Computed values

Q: What does r2SCAN+rVV10 give for In₃Zr₂ (100) (P4/m, tetragonal)?
A: The work function φ is 4.3 eV.

Q: What does r2SCAN+rVV10 give for kesterite CZGeS (I4̄, tetragonal)?
A: The enthalpy of formation is -0.6 eV atom⁻¹.

Task: estimate the DFT (r2SCAN) result for Cu₈Ga₇O₁₆Ru (P1, triclinic) (remark: the magnetic order is undecided).
Answer: maximum local magnetic moment 0.49 μ_B, magnetization 0.03 T and energetic preference for ferromagnetism over the lowest-lying alternative ordering 1 meV per magnetic atom

Q: What does r2SCANh give for rock-salt hafnium(III) nitride (Fm3̄m, cubic)?
A: The enthalpy of formation is -1.9 eV atom⁻¹.
When it is measured, the formation enthalpy is -88.2 kcal/mol (B1, 298 K).

Q: What does hybrid DFT (HSE06) give for V7O13 (P-1)?
A: The theoretical E_g (direct) is 0.45 eV.

Task: estimate the DD-r2SCANH with spin-orbit coupling result for CaO₃Sn₂ (Pcca, orthorhombic).
Answer: smallest vertical gap relative to the band gap E_g, both from DD-r2SCANH 0.37 eV

Task: estimate the DFT (r2SCAN) result for CaSnSr (210) (Pnma, orthorhombic).
Answer: specific surface energy 0.7 J m-2

Q: What does DFT (r2SCAN) give for Cu23Al8Cl (P4/mmm) (no spin)?
A: The mean atomic volume is 12 Å³ per atom.

Q: What does HSEsol give for AsO₃Sc (R3m, rhombohedral)?
A: The mean atomic volume is 14 Å³ per atom.

Task: estimate the hybrid DFT (HSE06) result for ZrTiInN (P63mc).
Answer: density ρ 7.09 g/cm3 and E_compound − E_competing phases 31 meV atom⁻¹

Task: estimate the DFT (r2SCAN) result for K₂O₇Se₂ (C2/c, monoclinic).
Answer: enthalpy of formation -1.2 eV atom⁻¹

Task: estimate the DFT (r2SCAN) result for AsSe₂Y₃ (Immm, orthorhombic) (elements: metals).
Answer: formation energy of the most stable exchange antisite pair 10.82 eV

Q: What does hybrid DFT (HSE06) give for MoO₃₂Y₁₅ (Cm, monoclinic)?
A: The theoretical bandgap energy is 2.2 eV.

Task: estimate the DFT (r2SCAN) result for AlSe₃Si (0001) (P3̄1m, trigonal).
Answer: valence band maximum below the vacuum level 6.2 eV

Q: What does r2SCAN+rVV10 give for ScTi (Pbcm, orthorhombic)?
A: The elongation of the Wulff polyhedron is 1.01, the flatness of the equilibrium crystal shape is 1.38, the fractional area of the dominant set of symmetry-equivalent faces on the Wulff polyhedron is 34 %, the ⟨γ⟩_Wulff is 1.504 J m-2, the formation energy of a 5-nanometer particle is 0.314 eV atom⁻¹ and the equilibrium morphology sphericity is 0.91.

Task: estimate the DFT (r2SCAN) result for In₄Mg₇ (C2/m, monoclinic).
Answer: density ρ 4.21 g/cm3, E_compound − E_competing phases 16 meV atom⁻¹, cohesive energy 2.08 eV atom⁻¹ and DOS at E_F 0.37 per eV per atom

Q: What does DFT (r2SCAN) give for CuAu-I AlAs₂Ga?
A: The shallow-donor binding energy in the hydrogenic effective-mass approximation is 17.3 meV, the effective donor Bohr radius a_D is 35.1 Å and the static permittivity ε_s in the screened Coulomb potential of a point charge is 11.7.

Task: estimate the DFT (r2SCAN) result for thiospinel NiRh₂S₄ (100).
Answer: specific surface energy 0.8 J m-2

Q: What does DFT (r2SCAN) give for EuLu₂O₄ (Pnma, orthorhombic)?
A: The elongation of the Wulff polyhedron is 1.094, the flatness of the equilibrium crystal shape is 1.07, the fractional area of the dominant set of symmetry-equivalent faces on the Wulff polyhedron is 27 %, the ⟨γ⟩_Wulff is 1.25 J m-2 and the formation energy of a 5-nanometer particle is -3.483 eV atom⁻¹.

Q: What does r2SCAN+rVV10 give for CsHgPrTe₃ (Cmcm, orthorhombic)?
A: The enthalpy of formation is -1.2 eV atom⁻¹.

Task: estimate the DFT (r2SCAN) result for Au₂Bi₂Tl (C2/m, monoclinic).
Answer: mean atomic volume 28 Å³ per atom

Task: estimate the r2SCAN+rVV10 result for Pb₂S₄Zr (Pbam, orthorhombic).
Answer: bulk modulus B 44 GPa

Task: estimate the r2SCAN with independent particles and HSE06's gap, at 589 nm result for Al₅La₃O₁₂ garnet (gap: HSE06, wavelength: 589, thickness: 500).
Answer: refractive index n at 589 nm (below the direct band gap) 1.86 and birefringence at 589 nm (if below the direct band gap) 0.000

Q: What does the study of a defect (r2SCAN+rVV10, against HSE06's band edges) give for a substitutional Lu impurity at the Bi site (Lu_Bi) in bismuth disulfide (C2/m, monoclinic)?
A: The mid-gap defect formation energy in the most favourable chemical-potential limit is 0.40 eV.

Task: estimate the DFT (r2SCAN) result for Au₂KSn (Pnma, orthorhombic).
Answer: mean atomic volume 26 Å³ per atom

Task: estimate the learned potential, on a structure that it relaxed and DFT didn't result for Ba₃O₉Ru₂ (0001) (R3̄m, rhombohedral).
Answer: Cl adsorption energy from a machine-learned potential (geometry optimized with that potential, not DFT) 0.43 eV

Q: What does DFT (r2SCAN) give for BCoNi₂ (Pnma, orthorhombic)?
A: The theoretical bandgap energy is 0.0 eV.

Q: What does DD-RSH-CAM with spin-orbit coupling give for MgCd3S4 (Pmn21)?
A: The theoretical bandgap energy is 3.4 eV.

Q: What does DFT (r2SCAN) give for β-trisilicon tetranitride (101̄0) (remark: may be polar)?
A: The specific surface energy is 2.7 J m-2.
Measurements on Si3N4 (phase not stated) find a mean surface energy of 1.8 J/m² (clean powder).

Q: What does DFT (r2SCAN) give for CoZn3 (I4/mmm)?
A: The bulk modulus B is 131 GPa.

Q: What does r2SCAN+rVV10 give for BeHgSe₂ (P4̄m2, tetragonal)?
A: The density ρ is 6.83 g/cm3, the E_compound − E_competing phases is 81 meV atom⁻¹ and the cohesive energy is 3.03 eV atom⁻¹.

Q: What does DFT (r2SCAN) give for Rb24La7WSb16O48 (Cm)?
A: The enthalpy of formation is -2.1 eV atom⁻¹.